Task: estimate the DFT (PBEsol) result for Cu₂STe in P4̄m2.
Answer: Debye temperature ΘD from the average sound velocity 200.4 K

Task: estimate the DFT (r2SCAN) result for Cu₃Nb in I4/mmm.
Answer: Debye temperature ΘD from the average sound velocity 347.9 K

Task: estimate the PET-OMAD-S (machine-learned potential) result for BeRb₂Cs₂AsP in R3m.
Answer: Debye temperature ΘD from the average sound velocity 123.7 K

Q: What does DFT (PBEsol) give for Na2PbS2 in P-3m1?
A: The Debye temperature ΘD from the average sound velocity is 248.5 K.